{"formula": "chalcopyrite AgInTe2", "experiment": "smallest direct gap 1.12 eV (300 K, absorption)", "xc": "r2SCAN+rVV10", "calculated least direct gap with spin-orbit coupling [eV]": 0.37}
{"formula": "rhombohedral AgS3Sb", "sg": "R-3", "xc": "r2SCAN+rVV10", "calculated least direct gap with spin-orbit coupling [eV]": 0.53}
{"formula": "monoclinic I6Pb2Ra", "sg": "C2/m", "xc": "r2SCAN+rVV10", "calculated least direct gap with spin-orbit coupling [eV]": 2.29}
{"formula": "monoclinic BiSe2", "sg": "C2/m", "xc": "r2SCAN+rVV10", "calculated least direct gap with spin-orbit coupling [eV]": 0.79}
{"formula": "stannite BeCu2S4Sn", "xc": "r2SCAN meta-GGA", "calculated least direct gap with spin-orbit coupling [eV]": 0.33}
{"formula": "monoclinic Cl2HfI4In2", "sg": "C2/m", "xc": "r2SCAN+rVV10", "calculated least direct gap with spin-orbit coupling [eV]": 2.40}
{"formula": "GaPoBr", "sg": "P21/c", "xc": "r2SCAN+rVV10", "calculated least direct gap with spin-orbit coupling [eV]": 1.32}
{"formula": "orthorhombic Cd3S2Te", "sg": "Fdd2", "xc": "r2SCAN+rVV10", "calculated least direct gap with spin-orbit coupling [eV]": 1.08}
{"formula": "RhSeI", "sg": "P21/m", "xc": "r2SCAN+rVV10", "calculated least direct gap with spin-orbit coupling [eV]": 0.93}
{"formula": "monoclinic Ag2CdSSiTe3", "sg": "Cm", "xc": "r2SCAN+rVV10", "calculated least direct gap with spin-orbit coupling [eV]": 0.73}
{"formula": "orthorhombic ClOTl", "sg": "Pmmn", "xc": "r2SCAN+rVV10", "calculated least direct gap with spin-orbit coupling [eV]": 1.42}
{"formula": "orthorhombic Ca3O7Sn2", "sg": "Cmc21", "xc": "r2SCAN meta-GGA", "calculated least direct gap with spin-orbit coupling [eV]": 3.52}
{"formula": "TaVO5", "sg": "P21/c", "xc": "r2SCAN meta-GGA", "calculated least direct gap with spin-orbit coupling [eV]": 2.61}